DFT results

| crystal | space group | system | functional | remark | result |
|---|---|---|---|---|---|
| bixbyite In2O3 | No. 206 | native oxygen interstitial, charge state 0 | r²SCAN | such values missed their lab check, which had only other elements | ΔEB(In 3d) w.r.t. perfect bulk (initial-state approx., 1 atom, 2.1 Å from defect center) -0.15 eV; ΔEB(In 3d) w.r.t. perfect bulk (initial-state approx., 1 atom, 2.2 Å from defect center) -0.08 eV; ΔEB(In 3d) w.r.t. perfect bulk (initial-state approx., 1 atom, 2.8 Å from defect center) 0.10 eV; mean initial-state In 3d binding energy shift of 2 atoms at 3.2 Å from the defect centre, relative to the pristine crystal 0.07 eV; ΔEB(In 3d) w.r.t. perfect bulk (initial-state approx., 1 atom, 3.3 Å from defect center) 0.04 eV |
| CuAu-I ordered In0.5Ga0.5As | - | zirconium atom occupying a gallium lattice site, net charge +1 e, In/Ga ordering on alternate (001) planes, unlike the near-random real alloy | r²SCAN | such values missed their lab check, which had only other elements; one k-point can split like atoms by about 0.3 eV | mean initial-state In 3d binding energy shift of 8 atoms at 4.2 Å from the defect centre, relative to the pristine crystal 0.28 eV; mean initial-state Ga 2p binding energy shift of 3 atoms at 4.2 Å from the defect centre, relative to the pristine crystal 0.23 eV |
| indium phosphide InP | - | phosphorus antisite on the indium site, charge state 0 | r²SCAN | such values missed their lab check, which had only other elements; one k-point can split like atoms by about 0.3 eV | mean initial-state In 3d binding energy shift of 3 atoms at 4.7 Å from the defect centre, relative to the pristine crystal -0.25 eV |